Simulation summary

Rh2SeSBr2 (Cm) was studied in HSE, where its calculated direct band gap equals 1.83 eV and its calculated band gap including spin-orbit coupling equals 1.76 eV.